* BaPd2GeAs (space group I4/mmm): PET-OMAD-S (machine-learned potential) arithmetic mean of the Voigt and Reuss shear moduli 34.66 GPa, Hill-averaged Young's modulus 91.92 GPa, c11 129.1 GPa, c12 59.10 GPa, c13 73.09 GPa, c33 124.4 GPa
* AgMnSnSe4 (space group Imma), neutral manganese vacancy, vs. pure elements, 28 atoms/cell: PET-OMat-S (machine-learned potential) defect formation enthalpy ΔHf 2.33 eV